At the HSE06 on r2SCAN geometries level, a Zn atom (neighbours O at 1.92, 1.92, 1.99 and 2.08 Å; nearest metal Ga at 3.04 Å; 3.24 Å from the defect) at interstitial H (charge 0; as H on metal; nearest metals Zn at 1.6 Å, In at 2.1 Å, Zn at 3.2 Å, In at 3.5 Å and Ga at 3.6 Å) in low-density amorphous InGaZnO₄ (4.75 g/cm³) (remark: a learned potential made the glass; the structure isn't a minimum in HSE06; the isotropic part lacks core polarization; this form is never the stable one in HSE06) shows an isotropic ⁶⁷Zn hyperfine coupling of -6.8 MHz, a principal ⁶⁷Zn hyperfine value (smallest in size) of -5.5 MHz, a principal ⁶⁷Zn hyperfine value (middle in size) of -6.3 MHz and a principal ⁶⁷Zn hyperfine value (largest in size) of -8.6 MHz.
According to RPA@PBEsol//r2SCAN+rVV10, SiH₄ on clean diamond(100) with an (2×1) reconstruction of unbuckled dimers (undissociated, 0.99 molecules/nm²) (remark: not checked against measurements; at best metastable, as a reacted form is lower in r2SCAN+rVV10) has an adsorption energy (negative if bound) of -0.16 eV.
At the vdW-DF2 level, AlMe3 adsorbed on bare WC(0001), ending in W (undissociated, 1.14 molecules/nm²) (remark: at best metastable, as a reacted form is lower in r2SCAN+rVV10) shows a shortest bond from adsorbate Al to surface W of 2.83 Å.
At the PBEsol ΔSCF on r2SCAN+rVV10 geometries level, a Cr atom (bonded to 6 C) of intact adsorbed Cr(CO)6 on pristine p(2×2)-reconstructed Si(100) with buckled dimers (θ = 0.85 nm⁻²) (remark: not checked against measurements; less sure, as electrons probably drifted into a level that the hole pulls down; less sure for a transition metal in a compound) shows a core-level Cr 2p3/2 binding-energy shift (relative to Cr bonded to 6 C in gaseous Cr(CO)6) of -1.64 eV.
According to PBEsol (partly with r2SCAN force constants) + T-matrix and Boltzmann transport, an iodine atom occupying an arsenic lattice site in GaAs (N_defect = 1e20 cm^-3, charge state +2, free-carrier scattering omitted) (remark: the same calculation in r2SCAN missed its lab check on dopants that give free carriers; the defect's scattering is probably a little low) has a lattice thermal conductivity at 300 K (free paths limited by boundaries to 20 nm) of 4.75 W/(m K), a lattice thermal conductivity at 300 K (free paths limited by boundaries to 100 nm) of 8.42 W/(m K) and a lattice thermal conductivity at 300 K (free paths limited by boundaries to 1000 nm) of 13.7 W/(m K).
At the rev-vdW-DF2 level, the bond-breaking step that turns adsorbed Ti(NH₂)I₄ into adsorbed Ti(NH₂)I₃ plus iodine adatom on N/Ti-terminated TiN(100) shows a Ti-I distance in the transition state (breaking bond) of 4.09 Å, a magnitude of the transition state's imaginary frequency (rigid slab) of 13 cm-1, a net Bader charge on the adsorbate in the transition state of -0.98 e and a zero-point correction to the forward barrier of -0.01 eV.
According to HSE06 on r2SCAN geometries, an O atom (bonded to 4 Zn at 1.94 to 2.07 Å) in indium zinc oxide (amorphous, 1 In per 3 Zn) (pristine, quenched model 2) (remark: such values missed their lab check; a learned potential made the glass) has a quadrupole coupling C_Q of ¹⁷O of -3.64 MHz.
According to PBE0-D3(BJ), the gas-phase reaction SnMe3(NiPr2) → SnMe3(NHiPr) + propene (remark: not checked against measurements) has a reaction enthalpy at 298 K of 70.4 kJ/mol and a reaction entropy at 298 K and 1 bar of 195 J/(mol K).
According to r2SCAN + Boltzmann transport with a constant relaxation time, ZnBaGe (P6₃/mmc, no. 194) (structure optimized with r2SCAN) (remark: this method missed its lab check on Hall coefficients for a constant mean free path; the mean Hall coefficient's sign depends on the scattering that is assumed; so anisotropic that a polycrystal's value can lie far from the mean) has an ordinary weak-field Hall coefficient at 295 K (negative if electron-like) (field along a) of -9.98 ×10⁻¹⁰ m³/C, an ordinary weak-field Hall coefficient at 295 K (negative if electron-like) (field along c) of 83.9 ×10⁻¹⁰ m³/C and an ordinary weak-field Hall coefficient at 295 K (negative if electron-like) (averaged over directions) of 21.3 ×10⁻¹⁰ m³/C.
According to ωB97M-V//ωB97X-D3(BJ), the gas-phase dissociative ionization e⁻ + OtBu → tBu⁺ + O + 2 e⁻ (parent molecule: tert-butoxyl radical) (remark: not checked against measurements) has a thermochemical threshold energy at 0 K of 10.59 eV.
According to r2SCAN ΔSCF, a vacancy of O in HfZrO4 (Pc) (polar orthorhombic phase, Hf and Zr in alternate (001) planes, charge -2, on the O site with 2 Hf at 2.13 to 2.25 Å and 2 Zr at 2.13 to 2.26 Å, atom: Zr with 6 O at 2.09 to 2.51 Å, 2.0 Å from the defect) (remark: such values missed their lab check, which had only other elements) has an initial-state part of the Zr 3d shift (relative to the perfect crystal) of -1.67 eV.
At the PBEsol on rescaled r2SCAN geometries level, a free-standing (110) nanofilm (thickness 1.21 nm) of Rh (Fm3̄m, no. 225) (9 atomic layers thick, top surface covered by an ordered chlorine overlayer at 9.8 atoms nm⁻²) (remark: not checked against measurements; the adsorbed atoms are so close that they probably repel and overlap) shows an adsorption energy per Cl atom (against ½ Cl2, negative if bound, without zero-point energy) of -1.65 eV.
According to transition-state theory on HSE06-D3(BJ)//r2SCAN+rVV10, the reaction aniline → NHPh* + H* (by N-H scission, opening one of the surface's Si-O bonds) on amorphous SiO₂ with 4.1 OH/nm² (A = 1.45 nm², P = 10 Pa) (remark: r2SCAN+rVV10 missed its lab check on sticking probabilities; one patch of a glass that a learned potential made; the slab has a lower form; with estimated vibrations) has a log10 of the rate constant of the reaction from the adsorbed state in s⁻¹ (250 °C) of -5.7.
According to LAK + Boltzmann transport with a constant mean free path, Ti2Sn3 (Cmce) (r2SCAN structure, axes a < c < b) (remark: not checked against measurements) has a transverse orbital magnetoresistance Δρ/ρ (averaged over three axes, with field times mean free path at 100 T nm) of 3.2 %, a transverse orbital magnetoresistance Δρ/ρ (averaged over three axes, with field times mean free path at 1000 T nm) of 83 %, a longitudinal orbital magnetoresistance Δρ/ρ (averaged over three axes, with field times mean free path at 100 T nm) of 1.8 % and a longitudinal orbital magnetoresistance Δρ/ρ (averaged over three axes, with field times mean free path at 1000 T nm) of 33 %.
According to DD-PBE0 on r2SCAN+rVV10 geometries, the 8-formula-unit CaTiO₃ perovskite supercell with 6 Y substituted for Ca and 6 Al for Ti (one quasi-random cell, stress-free, space group Pm) (remark: not checked against measurements) has a computed band gap of 5.18 eV.
According to transition-state theory on r2SCAN+rVV10 with PBEsol's prefactor, Mo/V(110) (single adatom) (remark: this method missed its lab check on barriers; the slab's magnetism may be an artefact) has a rate per path of hopping in the easiest direction (25 °C) of 1.1e+07 s⁻¹, a rate per path of hopping in the easiest direction (100 °C) of 1.2e+08 s⁻¹, a rate per path of hopping in the easiest direction (250 °C) of 1.9e+09 s⁻¹ and a rate per path of hopping in the easiest direction (400 °C) of 8.9e+09 s⁻¹.
At the DFT (LDA) level, w-AlN:Sb with Sb at 16.7% of cation sites (zero external stress, random alloy modelled by one Al₄₀Sb₈N₄₈ SQS) (remark: not checked against measurements) shows a lattice constant a of 3.168 Å and a lattice constant c of 5.101 Å.
At the HSE06 ΔSCF on r2SCAN+rVV10 geometries level, a surface O atom (bonded to H and 2 Hf; 0.3 Å below the adsorbate-free surface's top heavy atom) beside the adsorbed product of the step O-H* + SiMe3(NMe2) → O-SiMe3* + HNMe2 on (1̄11)-oriented monoclinic HfO₂ after surface hydroxylation (2.3 × 10¹⁴ terminal and 2.3 × 10¹⁴ bridging OH groups/cm²) (θ = 0.76 nm⁻²) (remark: its lab check passed, but had no case like this; the product may have lower forms) shows a core-level O 1s binding energy (from the vacuum level of the adsorbate-free surface, calibrated to one measured line) of 536.28 eV and a core-level O 1s binding-energy shift (relative to the substrate's own line) of 1.08 eV.
According to transition-state theory with Eckart tunneling on r2SCAN-D4//ωB97X-D3(BJ), the gas-phase reaction Ru(C2H5)Cp(CO)2 + Si(OH)4 → Ru(OSi(OH)3)(C2H5)(CO)2 + CpH (second reactant: a molecular model of a silanol, in a model with no Si-H; surface modeled: silica) (remark: not checked against measurements; another of the model's groups binds in the highest saddle, which may lie too low; part of the path wasn't followed, so the barrier may be higher) has a log10 of the rate constant in cm³ molecule⁻¹ s⁻¹ (100 °C, high-pressure limit) of -29.1, a log10 of the rate constant in cm³ molecule⁻¹ s⁻¹ (200 °C, high-pressure limit) of -26.5, a log10 of the rate constant in cm³ molecule⁻¹ s⁻¹ (300 °C, high-pressure limit) of -24.7 and a log10 of the rate constant in cm³ molecule⁻¹ s⁻¹ (400 °C, high-pressure limit) of -23.5.
At the r2SCAN+rVV10 level, the reaction Cl* + H* → HCl(g) (recombinative desorption) at neighbouring atoms of two dimers in one row (Si-Cl and C-H) on Si(001)-(2×1) with all other surface sites capped by H (in-plane supercell area 2.36 nm²) (remark: other bonds change too; the saddle may be that of another motion; the surface rearranged as it relaxed) shows a Cl-H distance at the transition state (a bond that the reaction forms) of 1.28 Å, a C-H distance at the transition state (a bond that the reaction breaks) of 3.07 Å, a Si-Cl distance at the transition state (a bond that the reaction breaks) of 4.10 Å and a lower bound on the transition state's imaginary frequency of 128 cm-1.
At the RPBE-D3//r2SCAN+rVV10 level, XeF₂ on (2×1) Si₀.₅Ge₀.₅(100) with the dimer dangling bonds saturated by chlorine, one Cl per dimer atom (undissociated, 0.82 molecules/nm²) (remark: not checked against measurements; one random arrangement of the alloy; at best metastable, as a reacted form is lower in r2SCAN+rVV10) shows an adsorption energy (negative if bound) of -0.18 eV.
At the DD-RSH-CAM level, a hafnium atom occupying an yttrium lattice site in Al₅Y₃O₁₂ garnet (remark: a lower state may be missing; this method missed its lab check on levels) shows a zero phonon line (hole capture at charge 0) of 6.68 eV, a relaxation energy (hole capture at charge 0) of 1.09 eV, a mean phonon energy (hole capture at charge 0) of 75 meV, a lower bound on the Huang Rhys factor (hole capture at charge 0) of 14.6, a classical barrier to nonradiative capture (hole capture at charge 0) of 7.18 eV and an emission peak if radiative (hole capture at charge 0) of 5.59 eV.
At the PBE0-D3(BJ)/SMD//B3LYP-D4 with no outer waters level, the aqueous conversion of [B(H2PO4)(OH)2] (trigonal planar, singlet, ligand bound by 1 phosphoryl O, protonated at phosphoryl O ×2) to [B(H2PO4)(OH)2(H2O)] (tetrahedral, singlet, ligand bound by 1 phosphoryl O, protonated at phosphoryl O ×2) (balanced by liquid water; ligand, in any protonation state: phosphate) (remark: not checked against measurements) shows a standard Gibbs energy change at 25 °C of 25.9 kJ/mol.
According to PBEsol + non-self-consistent spin-orbit coupling on rescaled r2SCAN geometries, a free-standing 0.93 nm diameter [110] nanowire of NbP (I41md) (20 atoms per repeat, as Nb10P10, 300 K, current along the wire) (remark: not checked against measurements; partly reconstructed from the ideal cut; functionals differ widely on its moments; the k-mesh may miscount a channel) has a ballistic conductance (Fermi level shifted by -0.2 eV) of 3.77 G₀, a ballistic conductance (Fermi level shifted by -0.1 eV) of 3.47 G₀, a ballistic conductance (Fermi level shifted by +0.1 eV) of 4.32 G₀ and a ballistic conductance (Fermi level shifted by +0.2 eV) of 3.21 G₀.